Simulation summary

Task: estimate the DFT (r2SCAN) result for the P–vacancy complex (P_Si–V_N) in beta-trisilicon tetranitride in P6_3/m (net charge 0, at the N lattice position having 3 Si atoms 1.73 to 1.74 Å away) (remark: such values missed their lab check).
Answer: initial-state N 1s core-level binding energy shift relative to pristine bulk for an atom 2.2 Å from the defect center (3rd highest value among 3 inequivalent site types at that distance) 0.37 eV, N 1s BE(defective) − BE(pristine), initial state only, single atom, 2nd highest value of 3 kinds of site at 2.2 Å from the defect centre 0.47 eV, N 1s binding energy shift from the defect-free crystal in the initial-state approximation, for one atom 2.2 Å from the defect centre (highest value of 3 site types at this distance) 0.57 eV, defect-induced change in the 1s binding energy of one nitrogen atom 2.7 Å from the center of the defect (initial-state model, relative to the perfect crystal) 0.30 eV, initial-state contribution to the N 1s XPS binding-energy shift from the pristine crystal, averaged over 2 atoms 2.9 Å from the defect centre 0.20 eV and defect-induced change in the 1s binding energy of one nitrogen atom 3.2 Å from the center of the defect (initial-state model, relative to the perfect crystal) 0.05 eV

Q: What does r²SCAN+rVV10//rev-vdW-DF2 give for the reaction Me-amd* → CH3NC(CH3)NCH2* + H* on Ir(111) (Me-amd: N,N'-dimethylacetamidinate) (remark: the same calculation in rev-vdW-DF2 missed its lab check)?
A: The intrinsic activation energy of the surface step, from the adsorbed reactant is 0.63 eV.

Q: What does hybrid DFT (HSE06) give for a Si vacancy near the interface of SiO2 on Si(001) under 1.5% biaxial compression (depth 2.1 Å in Si (interface 1), site coordinated by 4 Si) (remark: one site in one model)?
A: The net spin moment, q = +1 is 1 μ_B, the minimum silicon–silicon separation across the vacancy in the +1 charge state is 2.43 Å and the largest atomic Hirshfeld spin population, on Si, charge state +1 is 0.47 μ_B.

Q: What does ωB97M-V//ωB97X-D3(BJ) give for gaseous CH3NC(CH3)NCH2 (remark: not checked against measurements)?
A: The adiabatic ionisation energy is 8.37 eV.

Q: What does ωB97M-V//r²SCAN+rVV10 give for the reaction O-H* + Hf(NEtMe)4 → O-Hf(NEtMe)3* + HNEtMe (Hf(NEtMe)4 = tetrakis(ethylmethylamido)hafnium) at a full inhibitor layer of (dimethylamino)trimethylsilane (bound by SiMe3(NMe2) + H* → SiC3H9* + C2H7N; 2.8 per nm²), less one molecule per cell, on amorphous SiO2 with 4.1 OH per nm² (1.45 nm² cell) (remark: not checked against measurements; from a constrained structure, not a true saddle; one patch of a glass that a learned potential made; the slab has a lower form)?
A: The saddle-point energy relative to the isolated reactants is -0.66 eV and the activation barrier from the adsorbed state is 0.27 eV.

Task: estimate the BEEF-vdW on rescaled rev-vdW-DF2 geometries result for substitutional Mg at the Si site 4.2 Å below the Si-terminated (011) surface of MnP-type RhSi (lattice parameters b < a < c) (remark: the same calculation in rev-vdW-DF2 missed its lab check on pure metals).
Answer: formation energy of substitutional Mg on the Si site (referenced to the elemental solids) 1.43 eV

Q: What does rev-vdW-DF2//r²SCAN+rVV10 give for GeH4 on the pristine bixbyite Y2O3 (111) surface (adsorbed without dissociation, 0.52/nm²) (remark: not checked against measurements)?
A: The binding energy to the surface (negative if bound) is -0.38 eV.

Task: estimate the r²SCAN+rVV10 result for wurtzite-structure GaN containing 16.7 at.% zinc and 8.33 at.% niobium relative to total cations (zero stress, single Ga36Zn8Nb4N48 SQS, monodomain state).
Answer: piezoelectric tensor component e33 at fixed internal coordinates -0.96 C/m2, internal-strain contribution to the piezoelectric constant e33 1.88 C/m2 and clamped-ion elastic constant C33 435 GPa

Task: estimate the ωB97M-V/C-PCM//B3LYP-D4 result for AcOOH-mediated oxidation of the silicon model compound SiH2(OH)–SiH2F at its Si–Si bond in water (3 additional explicit water molecules, 1 M etchant, stepwise oxidation) (remark: this method missed its lab check).
Answer: Gibbs energy change ΔG for forming the prereaction complex from the separated reactants at 25 °C 16.5 kJ/mol, ΔG(INT) vs. separated reactants (bond intact, 25 °C) 43.1 kJ/mol, free energy of the second transition state (formation of the Si-O bond with cleavage of the Si-Si and O-O bonds) with respect to the isolated reactants at 25 °C 75.2 kJ/mol and G_rel of the product complex (25 °C, reference: infinitely separated reactants) -557.2 kJ/mol

Task: estimate the ωB97M-V/C-PCM//B3LYP-D4 result for the aqueous cleavage of the Ge-H bond of Ge(SiH3)2F-H (a cluster model of SiGe) by F⁻ (3 further explicit waters, etchant at 1 mol/L, associative path) (remark: this method missed its lab check; the change with temperature is unreliable; ωB97M-V's barriers for Ge and SiGe are far above those from measured etch rates).
Answer: log10 of the pseudo-first-order Eyring rate constant per bond in s⁻¹ at 80 °C and 1 mol/L etchant -10.6

Task: estimate the r²SCAN with semicore states result for a Zn atom (bonded to 4 O at 1.90 to 2.08 Å) in amorphous In-Ga-Zn oxide (In:Ga:Zn = 1:1:4) (defect-free, quenched sample 3) (remark: such values missed their lab check; a learned potential made the glass).
Answer: QCC C_Q for Zn-67 21.6 MHz

Q: What does HSE06 on r²SCAN geometries give for a Zn atom (bonded to 4 O and 1 H; to 4 O without the defect; 1.94 Å from the defect) at interstitial H (charge -1; as H on metal; nearest metals Zn at 1.7 Å, Zn at 1.8 Å, Zn at 1.9 Å, In at 3.3 Å and In at 3.3 Å) in amorphous In-Ga-Zn oxide (In:Ga:Zn = 5:1:3) (remark: such values missed their lab check; a learned potential made the glass; usually not the lowest form at this charge)?
A: The QCC C_Q for Zn-67 is 12.7 MHz.

Task: estimate the DFT (r2SCAN) result for an O atom (bonded to 2 In and 1 Ga; 2.70 Å from the defect) at interstitial H (charge +1; as a hydroxyl; nearest metals Zn at 2.3 Å, Zn at 2.4 Å, Zn at 2.5 Å, In at 2.5 Å and In at 2.7 Å) in glassy InGaZnO4 (remark: not checked against measurements; a learned potential made the glass; without the cell's charged background, about 0.2 eV higher per unit of positive charge; with the core hole its sign may differ).
Answer: initial-state contribution to the O 1s binding energy shift from the average over O atoms in the defect-free film 0.12 eV and initial-state contribution to the O 1s binding energy shift, referenced to the same atom with no defect present -0.03 eV

Task: estimate the scalar-relativistic r²SCAN result for a free pair of neutral chlorine and selenium atoms (most stable electronic state found).
Answer: HOMO eigenvalue at an interatomic distance of 0.2 Å -4.11 eV, HOMO eigenvalue at an interatomic distance of 0.25 Å -4.70 eV, HOMO eigenvalue at an interatomic distance of 0.3 Å -4.56 eV, HOMO eigenvalue at an interatomic distance of 0.35 Å -4.70 eV, HOMO eigenvalue at an interatomic distance of 0.4 Å -3.66 eV and HOMO eigenvalue at an interatomic distance of 0.45 Å -2.83 eV

Task: estimate the r²SCAN+rVV10 result for a surface Mo atom (bonded to 10 Mo, and to Cl of the adsorbate; 0.1 Å above the adsorbate-free surface's top heavy atom) beside intact adsorbed HCl on bare Mo(110) (coverage 0.89 per nm²) (remark: at best metastable, as a reacted form is lower).
Answer: shortest Mo–Mo bond 2.71 Å, longest Mo–Mo bond length 3.16 Å and Mo(surface)-Cl(adsorbate) bond distance 2.67 Å

Q: What does DFT-PBEsol give for the Ruddlesden-Popper phase Ca4Zr3O10 (stress-free, space group P21/c, the ideal Ruddlesden-Popper cell's axes a ≤ b, single domain at 0 K and fixed strain) (remark: the Ruddlesden-Popper cell can't hold tilts that may lower it)?
A: The total (electronic + ionic) dielectric constant along a is 28.3, the static relative permittivity along the b axis is 28.3 and the εc(0) is 24.8.